r2SCAN gives Co<sub>4</sub>MnTiGe<sub>2</sub> (100) [P4/mmm] a surface energy of 2.10 J/m2.
r2SCAN+rVV10 predicts that WMnSiS<sub>6</sub> [P2<sub>1</sub>/m] has a formation energy of -0.79 eV/atom.
r2SCAN+rVV10 predicts that Bi<sub>2</sub>SO<sub>5</sub> [P2/c] has a formation energy of -1.47 eV/atom.
HSE06 fit to orders predicts that MnS [R-3m] (transition: Néel) has a Curie-Weiss temperature by the fit to orders in HSE06 of -1593 K. Experiment gives MnS (Fm-3m) a Curie-Weiss temperature of -528 K (fcc lattice of Mn ions).
r2SCAN gives GaMgAsPo (01-12) [R3m] a surface energy of 0.42 J/m2.
r2SCAN predicts that the (100) surface of Ag5(BF4)2F4 [P-1] has a surface energy of 0.25 J/m2.
r2SCAN+rVV10 predicts that Ge<sub>3</sub>As<sub>6</sub>S [Cm] has a formation energy of -0.09 eV/atom.
r2SCAN+U gives Cu<sub>3</sub>CaO<sub>4</sub> [Pm-3n] (remark: not an altermagnet) a spin polarisation of a current along its best direction of 0.00 %, a largest altermagnetic splitting of 0.00 eV and a mean altermagnetic splitting of 0.000 eV.